Simulation summary

We ran PBEsol on Hf2TaNb5S12 (space group P1) and found that its mean electron effective mass is 0.41 electron masses.

We ran PBEsol on Ca2SeH2 (space group I4/mmm) (remark: doubtful) and found that its mean electron effective mass is 0.44 electron masses.

We ran TM on K4H2SeSI2 (space group Pm) and found that its mean electron effective mass is 0.36 electron masses.

We ran r2SCAN+rVV10 on sodium hydrogen selenide (space group I4mm) and found that its mean electron effective mass is 0.32 electron masses.

When sodium bismuth fluoride (space group I41/amd) is calculated with r2SCAN, the mean electron effective mass is 1.09 electron masses.

We ran PBEsol on Sr2Cd2In6O12Te (space group Fmm2) and found that its mean electron effective mass is 0.27 electron masses.

We ran vdW-DF2 on K2AuF (space group R-3m) and found that its mean electron effective mass is 0.47 electron masses.

When Ca2CdSeO6 (space group R-3) is calculated with PBEsol, the mean electron effective mass is 0.50 electron masses.

When Al5P3Sb2 (space group R3m) is calculated with r2SCAN, the mean electron effective mass is 0.35 electron masses.

We ran mBJ+SOC on chalcopyrite BeGeN2 and found that its mean electron effective mass is 0.41 electron masses.

We ran LAK on CuAl3P2Se2 (space group P-4m2) and found that its mean electron effective mass is 0.43 electron masses.

When Ca4N2BrI (space group R-3m) is calculated with r2SCAN, the mean electron effective mass is 0.57 electron masses.

When magnesium hexafluorostannate (space group Fm-3m) is calculated with mBEEF, the mean electron effective mass is 0.64 electron masses.

We ran r2SCAN on Mg7S3SeTe3 (space group R3m) and found that its mean electron effective mass is 0.27 electron masses.

When BaCaPdO4 (space group P2/m) is calculated with vdW-DF3-opt1, the mean electron effective mass is 1.64 electron masses.

We ran LDA on SrIn2SnO6 (space group R3) and found that its mean electron effective mass is 0.22 electron masses.

When Mg2Zn2SnSiO8 (space group C2/m) is calculated with HSE12, the mean electron effective mass is 0.32 electron masses.

When Sc3InY2N6 (space group P3m1) is calculated with BLYP, the mean electron effective mass is 0.35 electron masses.

When K2ZnZrS4 (space group P2/m) is calculated with r2SCAN, the mean electron effective mass is 0.57 electron masses.

When Mg4S2SeTe (space group Pm) is calculated with PBEsol+D3(BJ), the mean electron effective mass is 0.22 electron masses.

When Rb2K3LiO2Te (space group Pmm2) is calculated with HSE06, the mean electron effective mass is 0.43 electron masses.

We ran HSE06 on LiTiPdTl (space group F-43m) and found that its mean electron effective mass is 1.23 electron masses.

We ran SCAN on RbCaSbI6 (space group P312) and found that its mean electron effective mass is 1.15 electron masses.

When Be3ZnSeTe3 (space group Pm) is calculated with BEEF-vdW, the mean electron effective mass is 0.24 electron masses.

When MgGa2SnN4 (space group Pmm2) is calculated with r2SCAN, the mean electron effective mass is 0.15 electron masses.

We ran PBEsol+D3 on Cs2SiCl5Br (space group I4mm) and found that its mean electron effective mass is 0.59 electron masses.

We ran SCAN on SrYNO (space group P4/mmm) (remark: doubtful) and found that its mean electron effective mass is 0.28 electron masses.

We ran SOGGA on Li2GeSiS4 (space group Fmm2) and found that its mean electron effective mass is 0.35 electron masses.

When Ag2Al2SeS3 (space group C2) is calculated with r2SCAN, the mean electron effective mass is 0.22 electron masses.

We ran TASK on SrHg3F8 (space group Pm-3m) and found that its mean electron effective mass is 0.50 electron masses.

When K2TeBr4I2 (space group C2/m) is calculated with r2SCAN, the mean electron effective mass is 0.61 electron masses.

We ran PBEsol on K4Ta3NbO12 (space group Im-3m) and found that its mean electron effective mass is 0.39 electron masses.